Computed values

| Formula | Space group | System | Method | Remark | Computed band gap Eg [eV] | experimental value |
|---|---|---|---|---|---|---|
| Dy2Se3 | Pnma | - | DFT-HSE06 | 4f levels left out | 1.0 | - |
| Cs2Nd2SeO6TeI4 | P21/m | - | DFT-HSE06 | 4f levels left out | 4.5 | - |
| SnGa2CdP4 | I-4 | - | DFT-HSE06 | - | 1.5 | - |
| ScOBr | Pmmn | - | DFT-HSE06 | - | 4.8 | - |
| HfSe2S | P21/m | - | DFT-HSE06 | - | 0.7 | - |
| ZrAuGa | F-43m | - | DFT-HSE06 | - | 0.9 | - |
| AlYLa2Te6 | Cmc21 | - | r2SCAN+rVV10 | - | 1.4 | - |
| ZnHgTe2 | I-42d | - | an optimally tuned hybrid with spin-orbit coupling | - | 0.9 | - |
| PON | P41 | - | DFT-HSE06 | - | 7.2 | - |
| Hg3Sr3Sb4 | I-43d | - | DFT-HSE06 | - | 0.5 | - |
| VP2O7 | P21/c | - | DFT-HSE06 | - | 2.8 | - |
| TeSe | P1 | - | DFT-r2SCAN | - | 0.9 | Se0.5Te0.5 (alloy, P3121): optical gap 0.75 eV (approximate, nominal composition, optical absorption) |
| NaAu3Ga4S8 | P2 | - | r2SCANh | - | 2.5 | - |
| Ba3AlN3 | P21/c | - | DFT-HSE06 | - | 2.1 | - |
| In5Ta5O4CN2F20 | P4mm | - | DFT-HSE06 | - | 4.1 | - |
| Zn2HgTe3 | Imm2 | - | DFT-HSE06 | - | 1.3 | - |
| NiLaSbO6 | P312 | start: r²SCAN | GW (G0W0@r2SCAN) | - | 2.9 | - |
| NbTaLa2O8 | Cm | - | DD-r2SCANH with spin-orbit coupling | - | 5.2 | - |
| CuAu-type GaInP2 | - | - | DFT-r2SCAN | - | 1.4 | Ga0.5In0.5P (alloy, F-43m): band gap 1.85 eV (direct) |
| HgTl2Se2 | Cmc21 | - | DFT-HSE06 | - | 1.3 | - |
| Re2ZnO8 | P-3m1 | - | optB86b-vdW | - | 4.0 | - |
| AgAuSb2Te4 | C2/c | - | DFT-HSE06 | - | 1.0 | - |
| Zn2HgRb2GeTe6 | P21 | - | DFT-HSE06 | - | 0.9 | - |
| SrSb2Te8Se2 | C2221 | - | HSEsol | - | 0.9 | - |
| CuB6Se2 | C2/c | - | DFT-HSE06 | - | 1.6 | - |
| Zn4MgS5 | Imm2 | - | DFT-HSE06 | - | 3.6 | - |
| pyrochlore Bi2Sn2O7 | Fd-3m | - | DFT-HSE06 | - | 3.8 | Bi2Sn2O7 (phase not stated): optical gap 2.79 eV (powder, direct-transition Tauc plot, UV-vis diffuse reflectance) |
| GeSb4Te6I2 | C2221 | - | DFT-HSE06 | - | 0.6 | - |
| Ge2As2S7 | P-1 | - | DFT-r2SCAN | - | 2.4 | - |
| Sn4AlInNa2 | Cc | - | DFT-HSE06 | - | 0.7 | - |
| Al3InN4 | P63mc | - | DFT-HSE06 | - | 4.0 | - |
| Hf3CN2F10 | C2/m | - | r2SCANh | - | 4.8 | - |